DFT results

[HSE06] Pt in place of Ti at the interface of C54-TiSi2(311) on Si(111), 1.3×10¹⁴ per cm² (remark: another sort of site lies lower; an idealized interface; the same calculation in r2SCAN failed its lab check): n-type Schottky barrier height = 0.45 eV, Φ_Bp = 0.70 eV
[r2SCAN+rVV10 with HSE06 band edges] PrOI(001) with a Fe(100) overlayer (remark: this method failed a lab check: a barrier's change between two metals on one substrate; 4f levels left out): n-type barrier height = 0.93 eV, p-type barrier height = 3.39 eV
[r2SCAN+rVV10] WTeSe on WS2: binding energy E_b = 17.75 meV/Å², vertical distance between the layers = 3.474 angstrom, interface dipole = -0.008 eV
[HSE06 + spin-orbit coupling] In0.5Ga0.5P/Ge on Ge(110): band offset VBM(In₀.₅Ga₀.₅P) − VBM(Ge) = -0.998 eV, calculated bandgap of In₀.₅Ga₀.₅P = 1.944 eV, calculated bandgap of Ge = 0.716 eV
[r²SCAN] Sn incorporated on Ge or Si sites at the boundary between the Si₀.₅Ge₀.₅ layer and the underlying Si(110), 1.19×10¹⁴ atoms/cm² (remark: the alloy is an ordered stand-in): energy with respect to the main interfacial site when replacing Si in the silicon interior = 0.01 eV, energy change on moving the impurity from the main interface site to a lattice site in the fifth silicon atomic layer = 0.01 eV, solute energy relative to the main interface site (Si site, third atomic layer on the Si side) = 0.00 eV, solute energy relative to the main interface site (Si site, second atomic layer on the Si side) = 0.01 eV, ΔE vs. main interface site (Si site, atomic layer 1 of Si) = 0.00 eV, energy at the Si site in the second atomic layer of Si₀.₅Ge₀.₅ relative to the main interface site = 0.02 eV
[r²SCAN] crystalline Au on an a-ZrO₂ substrate, interfacial oxygen 7 nm⁻² (remark: a learned potential made the glass): work function of the separated electrode = 6.596 eV, unrelaxed work of adhesion = 2.392 J m-2
[r2SCAN+rVV10] Pm-3n Cr3Si(100) on P4/mbm Ta3B2(100): work of interfacial separation = 5.28 J m-2, smallest cross-interface atomic separation = 2.02 angstrom, ΔΦ (Cr₃Si relative to Ta₃B₂) = -0.55 eV
[r2SCAN+rVV10] film of V₈N(100) on Zn₂SiO₄(112̄0) (remark: this method failed a lab check: work of separation): work of interfacial separation = 3.04 J m-2
[r2SCAN+rVV10 with HSE06 band edges] K₂SiF₆(111) with a LaRh(010) overlayer (remark: this method failed a lab check: a barrier's change between two metals on one substrate): n-type barrier height = 1.91 eV, p-type barrier height = 8.30 eV
[r2SCAN+rVV10] stack of two CoPtTe₄ monolayers (remark: this method failed a lab check: work of separation): interlayer separation energy = 0.704 J m-2
[r²SCAN] indium replacing silicon at the interface between Sc₃Si₅(112̄0) and Si(001), 1.12×10¹⁴ atoms/cm² (remark: an idealized interface; this method failed its lab check): energy with respect to the main interfacial site when replacing Si in the silicon interior = 0.98 eV, E(Si site, 7th Si atomic layer) − E(main interface site) = 0.83 eV, solute energy relative to the main interface site (Si site, third atomic layer on the Si side) = 0.34 eV, solute energy relative to the main interface site (Si site, second atomic layer on the Si side) = 0.04 eV, ΔE vs. main interface site (Si site, atomic layer 1 of Si) = 0.00 eV, relative energy of the interface interstitial (main interface site as zero) = -0.02 eV
[r2SCAN+rVV10 with HSE06 band edges] PbS(100)/Si(100) heterojunction: band offset VBM(PbS) − VBM(Si) = 0.18 eV
[r2SCAN+rVV10] stack of two La₂I₅ monolayers (remark: this method failed a lab check: normal stiffness): normal interface stiffness (K_nn) = 36.1 GPa/nm
[r2SCAN+rVV10] film of Zr₂Se(010) on TiSe₂(0001): work of interfacial separation = 2.07 J m-2, smallest cross-interface atomic separation = 2.62 angstrom, ΔΦ (Zr₂Se relative to TiSe₂) = -1.62 eV
[r2SCAN+rVV10] film of PbSe(110) on cubic CdSe(110): work of interfacial separation = 0.80 J m-2, smallest cross-interface atomic separation = 2.68 angstrom, interface dipole = -0.49 eV
[r2SCAN+rVV10] film of SiC₂N₄(111) (distorted by relaxation) on single-layer WS₂ (remark: this method missed its lab check): clamped-ion bulk permittivity of the film material in the film thickness direction = 2.49
[r2SCAN+rVV10] film of BeS(110) on AlF₃(101̄4): work of interfacial separation = 1.08 J m-2, smallest cross-interface atomic separation = 1.57 angstrom, interface dipole = -1.89 eV
[r2SCAN+rVV10 with HSE06 band edges] P41212 TeO2(101) on R-3 Zn2SiO4(21-31): band offset VBM(TeO₂) − VBM(Zn₂SiO₄) = 0.48 eV, band offset CBM(TeO₂) − CBM(Zn₂SiO₄) = -0.24 eV
[r2SCAN+rVV10] film of V₈N(100) on PbSe(100): smallest cross-interface atomic separation = 2.37 angstrom, interface dipole = 0.62 eV
[r²SCAN] a-Y₀.₈Sr₀.₂O₁.₀₂N₀.₂₅ gate dielectric on GaN (remark: a learned potential made the glass): ρ (insulator) = 4.740 g/cc, high-frequency dielectric constant of the insulator = 4.148
[r2SCAN+rVV10] film of Co₂AlSi₂(0001) on KBiS₂(112̄0): smallest cross-interface atomic separation = 2.18 angstrom, interface dipole = 1.31 eV
[r2SCAN+rVV10 with HSE06 band edges] Pm-3m HoRh(110) on F-43m AlP(110) (remark: this method failed a lab check: a barrier's change between two metals on one substrate; 4f levels left out): n-type barrier height = 0.44 eV, p-type barrier height = 1.82 eV
[r2SCAN+rVV10 with HSE06 band edges] SrZnO₂(001)/ZrS₂(0001) heterojunction: band offset VBM(SrZnO₂) − VBM(ZrS₂) = -0.68 eV, band offset CBM(SrZnO₂) − CBM(ZrS₂) = 1.51 eV
[r2SCAN with HSE06 band edges] WNi₄ deposited on GaN(0001̄) (remark: this method failed its lab check): n-type barrier height = 1.13 eV, p-type barrier height = 2.02 eV